First-principles data

r2SCAN+rVV10 predicts that Sn3/Ag(111) (minimum-energy piled-up or vertical arrangement) has a shortest Sn-Sn distance in the cluster of 2.80 Å, a nearest-neighbour distance to surface Ag of 2.75 Å, an overall charge state of the cluster from Bader charge analysis of 0.30 e, a μ_spin(cluster), Hirshfeld of 0.0 μ_B and an adhesion energy relative to the free cluster frozen in its supported geometry (positive = bound) of 3.84 eV. r2SCAN+rVV10 gives a 4-atom Sn cluster on bare β-Si3N4(0001) (lowest flat-lying form) (remark: the surface is metastable, as it has a lower form) a shortest Sn-Sn distance in the cluster of 3.26 Å, a nearest-neighbour distance to surface N of 2.13 Å, an overall charge state of the cluster from Bader charge analysis of 2.69 e, a μ_spin(cluster), Hirshfeld of 0.0 μ_B and an adhesion energy relative to the free cluster frozen in its supported geometry (positive = bound) of 12.68 eV. r2SCAN+rVV10 predicts that a 4-atom Sn cluster on bare TiC(100) (lowest flat-lying form) has a shortest Sn-Sn distance in the cluster of 3.07 Å, a nearest-neighbour distance to surface C of 2.24 Å, an overall charge state of the cluster from Bader charge analysis of 0.78 e, a μ_spin(cluster), Hirshfeld of 0.0 μ_B and an adhesion energy relative to the free cluster frozen in its supported geometry (positive = bound) of 8.20 eV. r2SCAN+rVV10 gives a 2-atom Sn cluster on bare TaC(100) (lowest flat-lying form) a shortest Sn-Sn distance in the cluster of 3.10 Å, a nearest-neighbour distance to surface C of 2.24 Å, an overall charge state of the cluster from Bader charge analysis of 0.22 e, a μ_spin(cluster), Hirshfeld of 0.0 μ_B and an adhesion energy relative to the free cluster frozen in its supported geometry (positive = bound) of 5.23 eV.